A manganese dopant on a gallium site adjacent to a boron dopant on a gallium site in alpha-gallium(III) nitride (charge -1, spin 5/2, about C1 symmetry) was studied in DD-PBE0 on HSE06 geometries, where its integrated spin density summed over all B sites equals 0.01 electrons, its integrated spin density summed over all Ga sites equals 0.11 electrons, its integrated spin density summed over all Mn sites equals 4.54 electrons and its integrated spin density summed over all N sites equals 0.34 electrons.